compound & space group & theory & result \\
\hline
Cd$_3$HgSSeTe$_2$ & Cm & Stillinger-Weber (force field) & G$_H$ 22.83 GPa; VRH Young's modulus 59.14 GPa; highest zone-center phonon frequency of the computed cell 335.6 cm⁻¹; ΔE$_{mix}$ vs. P$\bar{4}$2m Cd$_4$SSeTe$_2$ and P$\bar{4}$2m Hg$_4$SSeTe$_2$ -0.626 meV/atom; Poisson's ratio (Hill) 0.296; longitudinal acoustic velocity (polycrystalline average) 3.542 km s⁻¹ \\
Sc$_6$CuP$_2$ & P$\bar{6}$2m & PET-OMat-S (machine-learned potential) & G$_H$ 38.44 GPa; VRH Young's modulus 99.87 GPa; C11 130.0 GPa; C12 68.54 GPa; C13 64.31 GPa; C33 99.44 GPa \\